Calculated properties

We ran RPBE ΔSCF on r2SCAN+rVV10 geometries on an Al atom (bonded to C and 2 Cl, and to N of the surface) of intact adsorbed AlMeCl2 on pristine TiN(100) (coverage 0.86 per nm²) (remark: not checked against measurements) and found that its core-level Al 2p3/2 binding-energy shift (relative to Al bonded to C and 2 Cl in gaseous AlMeCl2, after adding the adsorbate-free surface's work function) is -4.14 eV.
When a surface Al atom (bonded to 5 O, and to O of the adsorbate; 0.9 Å below the adsorbate-free surface's top heavy atom) beside intact adsorbed acetylacetone (enol) on bare amorphous Al2O3 (coverage 0.90 per nm²) is calculated with PBEsol ΔSCF on r2SCAN+rVV10 geometries (remark: one small patch, and a learned potential made the glass; at best metastable, as a reacted form is lower), the Al 2p3/2 CLS relative to the substrate component is 0.20 eV.
When an Al atom (in CH3AlCl; bonded to C and Cl, and to 2 O of the surface) of reacted AlMe2Cl (split into CH3AlCl (on O) and C2H6 (with CH3 from the slab, with no bond to the surface)) on (101) surface of α-cristobalite SiO2 with OCH3 at a coverage of 4.9 nm⁻² (coverage 0.61 per nm²) is calculated with HSE06 ΔSCF on r2SCAN+rVV10 geometries (remark: not checked against measurements; other products may be lower), the Al 2p3/2 core-level shift with respect to Al bound to 2 C and Cl in gaseous dimethylaluminum chloride is -1.73 eV.
When a surface Al atom (bonded to 3 N, and to O of the adsorbate; level with the adsorbate-free surface's top heavy atom; Al-N 1.78 to 1.91 Å, Al-adsorbate O 1.82 Å) beside intact adsorbed Mo(CO)6 on pristine AlN(10-10) (coverage 1.08 per nm²) is calculated with PBEsol ΔSCF on r2SCAN+rVV10 geometries (remark: its lab check passed, but had no case like this; a bond of the surface opens), the Al 2p3/2 CLS relative to the substrate component is 0.05 eV.